Simulation summary

| compound | space group | functional | remark | energy relative to the P-4m2 structure [meV/atom] |
|---|---|---|---|---|
| M'-yttrium tantalate | P2/c | MACE-MPA-0+D3(BJ) (machine-learned potential) | - | -212.5 |
| LuTaO4 | P2/c | PBE | - | -202.2 |
| ordered Hf0.5Ti0.5O2 | P21/c | SevenNet-0 (machine-learned potential) | - | -91.85 |
| triclinic bismuth niobate | - | PBEsol | - | -234.9 |
| ordered Cd0.5Zn0.5Te | R3m | PET-MAD-S 1.6 (machine-learned potential) | - | 10.24 |
| HfSnO4 | Cmmm | AM05 | doubtful: it includes the strain energy of another functional's geometry | -75.14 |
| ordered CdSe0.5Te0.5 | P3m1 | LDA | - | 7.19 |
| NbHfO4 | I41/a | PBE | doubtful: it includes the strain energy of another functional's geometry | 8.38 |
| ordered HgSe0.5Te0.5 | R3m | PBEsol+D3(BJ) | doubtful: it includes the strain energy of another functional's geometry | 3.61 |
| wolframite-type scandium tantalate | P2/c | MACE-MPA-0+D3(BJ) (machine-learned potential) | - | -130.7 |
| ordered Hf0.5Zr0.5S2 | Cmmm | PBEsol | - | -88.85 |
| CdZnO2 | P3m1 | LDA | - | 20.97 |